compound & theory & height of Pd above the clean surface's top atoms [Å] & displacement of Pd from the lattice site [Å] & distance from Pd to the nearest Al [Å] & distance from Pd to the nearest Cu [Å] & Bader charge of Pd [e] & largest displacement of a host atom [Å] \\
\hline
single Pd_Al defect 4.7 Å beneath the Al-terminated (001) surface of θ-CuAl$_{2}$ & rev-vdW-DF2 & -4.69 & 0.25 & 2.52 & 2.71 & -1.15 & 0.19 \\